{"compound": "amorphous gallium zinc oxide with an atomic Ga:Zn ratio of 5:1", "system": "O atom (neighbours Ga at 1.84 Å (which has 4 O), Ga at 1.86 Å (4 O), Zn at 1.99 Å (4 O)), melt-quench model no. 4, without defects, 1 eV smearing, energy calibration from the experimental ZnO peak position", "method": "r2SCAN with a full core hole", "remark": "such values missed their lab check; a learned potential made the glass", "O K-edge XANES onset energy at σ = 0.25 Mb [eV]": 532.97, "absorption-weighted mean photon energy ⟨E⟩ at the O K edge from 528 to 548 eV [eV]": 538.75, "O K-edge XANES peak energy (peak 1 of 3) [eV]": 535.1, "energy position of oxygen K-edge XANES peak 2 of 3 [eV]": 544.4, "oxygen K-edge NEXAFS peak position (3rd peak out of 3) [eV]": 546.9}
{"compound": "amorphous Ga2O3", "system": "O atom (neighbours Ga at 1.83 Å (which has 4 O), Ga at 2.01 Å (5 O), Ga at 2.10 Å (5 O); 2.22 Å from the defect) at an O vacancy (charge +2; the missing O was bonded to 3 Ga; nearest metals Ga at 1.8 Å, Ga at 2.5 Å, Ga at 2.5 Å, Ga at 2.5 Å and Ga at 3.1 Å), broadening of 1 eV, energy axis shifted so the ZnO peak matches experiment", "method": "LAK with a full core hole on r2SCAN geometries", "remark": "such values missed their lab check; a learned potential made the glass; includes a lasting rearrangement of the glass", "O K-edge XANES onset energy at σ = 0.25 Mb [eV]": 532.06, "absorption-weighted mean photon energy ⟨E⟩ at the O K edge from 528 to 548 eV [eV]": 538.31, "O K-edge XANES peak energy (peak 1 of 4) [eV]": 534.0, "energy position of oxygen K-edge XANES peak 2 of 4 [eV]": 538.1, "oxygen K-edge NEXAFS peak position (3rd peak out of 4) [eV]": 540.4, "X-ray absorption peak energy E_p (O K edge, 4th of 4 peaks) [eV]": 543.8}